Simulation summary

crystal, space group, system, theory, remark, total energy minus that of the P2/m configuration in which 46% of pairs are unlike [meV per atom]
Y4SnPTe2, Imma, "C2/m ordering, 46% unlike pairs", HSE, doubtful: it includes the strain energy of another functional's geometry, 0.503